DFT results

| formula | space group | case | functional | remark | result | lab value |
|---|---|---|---|---|---|---|
| beta-Ca2SiO4 | P21/c | O 1s core level, reference: IrO2, in space group 136 | DFT (r2SCAN) | - | core-level binding energy referenced to the VBM 528.56 eV; shift in binding energy -1.44 eV; initial-state CLS -3.88 eV; final-state contribution to the CLS 2.44 eV | - |
| TiGeSe₄ | Cmc2₁, No. 36 | - | r2SCAN+rVV10 and r2SCAN | - | highest longitudinal piezoelectric constant e 0.16 C/m²; maximum d_33 over all directions 4.2 pC/N; largest piezoelectric shear constant d 7.9 pC/N; absolute value of the hydrostatic piezoelectric charge coefficient 2.8 pC/N; effective g_33 along the optimum direction 45.8 mV m/N; highest electromechanical coupling constant K² (thickness mode) 0.7 % | - |
| orthorhombic MnYO₃ | Pnma, No. 62 | T/K = 300 | r2SCAN+U | - | cubic-to-harmonic force ratio in percent at classical thermal displacements 15; Γ_4ph as a percentage of Γ_total for heat-carrying phonons 5; 100 × κ_C/(κ_P + κ_C) 9 | - |
| Ca₄BaSe₅ | C2/m, No. 12 | T/K = 600 | r2SCAN+rVV10 | - | ω at 50% κ_ph accumulation (100 nm grains) 63 cm^-1; ω at 90% κ_ph accumulation (100 nm grains) 127 cm^-1 | - |
| sinhalite (AlMgBO₄) | - | - | DFT (r2SCAN) | - | formation energy relative to the convex hull 0.0 meV/atom; atomization energy per atom 6.29 eV atom⁻¹; mass density 3.46 g cm⁻³ | density 3.5 g/cm³ (sinhalite) |
| VLiCs₂O₄ | Cmc2₁, No. 36 | - | DFT (r2SCAN) | signs depend on the cell's orientation | electronic contribution to the Pockels coefficient r13 -1.33 pm/V; electronic contribution to the Pockels coefficient r51 -1.34 pm/V; electronic contribution to the Pockels coefficient r33 0.94 pm/V; electronic contribution to the Pockels coefficient r23 0.35 pm/V; electronic contribution to the Pockels coefficient r42 0.35 pm/V | - |
| LaRhSbO6 | P312 | - | PBEsol+U | - | static k value 16 | - |
| YPSe₃S | P1̄, No. 2 | - | r2SCAN+rVV10 | - | average frequency weighted by the Y partial VDOS 136 cm^-1; average frequency weighted by the P partial VDOS 384 cm^-1; average frequency weighted by the Se partial VDOS 139 cm^-1; average frequency weighted by the S partial VDOS 253 cm^-1 | - |